## interstitial oxygen near the interface between amorphous HfO2 and the underlying amorphous InGaZn4O7, 0.3 Å into amorphous HfO2 from interface 2, bonded to 1 O at charge +2 and to 1 Hf + 1 In + 1 Zn at charge -2
HSE06 results
remark: one site in one model
net spin magnetic moment in charge state -1: 1 Bohr magnetons
O–Zn bond length, the shortest bond of the O atom, in charge state -1: 1.999 Å
Q(O) from IAO analysis, charge state -1: -0.97 e
max. Hirshfeld spin per atom (O, q = -1): 0.57 Bohr magnetons

## freestanding anatase-phase (I41/amd) TiO2 nanosheet with (101) faces and 6 cation layers, (2×1) slab cell, clean, 1 Ta-for-Ti and 1 N-for-O substitutions per 39 Å² surface unit cell, dopants in the subsurface cation layer (second from the surface)
r2SCAN+rVV10 results
remark: not checked against measurements
dopant-induced mean bond-vector change of cation layer 1 (layers counted from the face near the dopants): 0.07 Å
dopant-induced mean bond-vector change of cation layer 2 (layers counted from the face near the dopants): 0.10 Å
dopant-induced mean bond-vector change of cation layer 3 (layers counted from the face near the dopants): 0.02 Å
dopant-induced mean bond-vector change of cation layer 4 (layers counted from the face near the dopants): 0.01 Å
dopant-induced mean bond-vector change of cation layer 5 (layers counted from the face near the dopants): 0.00 Å
dopant-induced mean bond-vector change of cation layer 6 (layers counted from the face near the dopants): 0.00 Å

## hydroxylated α-Al2O3(0001) (15.3 bridging OH/nm²), those unreacted O-H bonds that were held in place (17 per cell) around the step O-HfCl3* + H2O → O-HfCl2(OH)* + HCl (earlier: HfCl4 binds at O-H and loses Cl as HCl), 1.4 nm² per periodic cell
finite-field PBEsol results
remark: not checked against measurements; each bond is taken as a local mode
total infrared stretching intensity before the reaction step, polarised perpendicular to the surface: 323 km/mol

## one F atom on free-standing graphene with a Stone-Wales defect
transition-state theory on HSE06-D3(BJ) on r2SCAN+rVV10 geometries results
remark: not checked against measurements; bonds of the sheet break open; the atom probably desorbs more easily than it passes; rough, by a factor of ten or more; no tunnelling
log10 of the rate constant in s⁻¹ for crossing the barrier through the sheet from the landing site at 25 °C: -84.2
log10 of the rate constant in s⁻¹ for crossing the barrier through the sheet from the landing site at 400 °C: -30.4

## the reaction CH2C(O)CHCCCH* → CH2C(O)CHCC* + CH* on Rh(100)
harmonic transition-state theory on optB88-vdW//rev-vdW-DF2 results
remark: the same calculation in rev-vdW-DF2 missed its lab check on barriers
log10(kf/s⁻¹) at 200 °C: 3.7
log10(kf/s⁻¹) at 300 °C: 5.3
log10(kf/s⁻¹) at 400 °C: 6.4
common logarithm of the rate constant of the back reaction in s⁻¹ per site, at 300 °C and unit coverages: -0.4

## hexagonal WC [P-6m2], zinc-on-tungsten substitution
r²SCAN results
remark: not checked against measurements
Zn impurity formation energy, referenced to bulk Zn and bulk W: 4.81 eV

## P21/c-phase Hf0.5Zr0.5O2 with 6.25% of the cation sites taken by Y and 3.12% of the anion sites taken by H, zero stress, one Hf15Zr15Y2O62H2 special quasirandom structure (SQS)
LDA results
remark: not checked against measurements
direction-averaged optical permittivity: 5.09

## rutile GeO2, defect pair of a nitrogen-on-oxygen substitution and an aluminum-on-germanium substitution, charge +1, spin 1/2, about C1 symmetry, nucleus: N with 1 O at 1.42 Å, 1 Al at 1.89 Å and 1 Ge at 1.94 Å, part of the defect and with the most spin
HSE06 results
remark: this charge is never the stable one
¹⁴N principal hyperfine coupling constant (smallest in magnitude): -2.52 MHz
¹⁴N principal hyperfine coupling constant (middle by magnitude): -4.12 MHz
largest-magnitude principal component of the nitrogen-14 hyperfine interaction: 124 MHz
core-polarization contribution to the ¹⁴N isotropic hyperfine coupling constant: -42.6 MHz